Simulation summary

GGA-PBEsol gives PbSi3Sn4 [Cm] a mixing energy relative to SiSn and PbSn in the Cm structure of 60.52 meV/atom.